Simulation summary

With ωB97X-D3(BJ), we obtain for the gas-phase reaction CoCp2 + SiF(OSiH3)3 → CoCpF + Si(OSiH3)3(cyclo[CHCHCHCHCH]) (second reactant: a molecular model of a fluoride; surface modeled: silica) a length of the newly formed Co–F bond in the first product of 1.79 Å, a Mayer's bond order for the new cobalt-fluorine bond in the first-listed product of 0.82, a Hirshfeld charge of Co in the first product of 0.40 e, a length of the new silicon–carbon bond in the second reaction product of 1.87 Å, a Si–C Mayer bond order in the second product (new bond) of 0.98 and a Hirshfeld charge of the reaction-site Si atom in the second product of 0.56 e.